DFT results

Li2USe3 (space group C2/m)
functional: r²SCAN
largest spin moment on one atom: 2.127 μB